{"formula": "ScTi₂Ga₄", "sg": "No. 139", "xc": "r2SCAN meta-GGA", "largest atomic magnetic moment [Bohr magnetons]": 0.66, "μ_0M_s [T]": 0.00, "absolute DOS spin polarization at EF [%]": 0.00, "magnetic energy difference ΔE = E_other − EFM (lowest-energy other order) [meV per magnetic atom]": -11}